Calculated properties

Task: estimate the HSE06@PBE result for a nanosheet of CdCl2.
Answer: ionization potential (IP) 8.95 eV

Q: What does DFT (PBEsol) give for a nanosheet of ZrSSe (in-plane strain: +2%, biaxial) (remark: doubtful)?
A: The ionization potential (IP) is 5.98 eV.

Q: What does DFT (PBEsol) give for a nanosheet of SbNbC2 (using the SbVC2 cell parameters) (remark: doubtful)?
A: The ionization potential (IP) is 6.11 eV.

Q: What does WC give for a sheet of WS2 (+4.5% uniaxial strain along a shortest lattice vector)?
A: The ionization potential (IP) is 5.70 eV.

Task: estimate the HSE06 hybrid DFT result for a nanosheet of HfS2 (in-plane strain: +1.5%, biaxial).
Answer: ionization potential (IP) 7.02 eV

Task: estimate the DFT-LDA result for a nanosheet of BiSbTe3 (in-plane uniaxial ε = -1.5%, ⊥ shortest lattice translation).
Answer: ionization potential (IP) 4.52 eV

Q: What does DFT-LDA give for a nanosheet of GeSb2Se2Te2 (uniaxially strained by +0.75% along a shortest lattice vector) (remark: doubtful)?
A: The ionization potential (IP) is 6.10 eV.

Q: What does DFT (PBEsol) give for a nanosheet of ordered Ge0.5Sn0.5Se2 (using the ZrSnSe4 cell parameters)?
A: The ionization potential (IP) is 5.87 eV.